DFT results

Calculations on Ga2Pt2MgBa in P-3m1, No. 164 with DFT-r2SCAN yield a number of electrons in occupied 5p states per Ba atom of 6.0, an EF-referenced center of mass of the occupied Ba 5p partial DOS of -13.69 eV, a number of electrons in occupied 5d states per Pt atom of 9.2, an EF-referenced center of mass of the occupied Pt 5d partial DOS of -3.37 eV, a number of electrons in occupied 4s states per Ga atom of 1.5 and an EF-referenced center of mass of the occupied Ga 4s partial DOS of -6.53 eV.

Calculations on C12H10Dy2O16 in P-1 with r²SCAN+rVV10 yield a C44 of 45.2 GPa, a C55 of 21.2 GPa, a C66 of 36.1 GPa, a C14 of 10.9 GPa, a C15 of -11.8 GPa and a C16 of 7.1 GPa.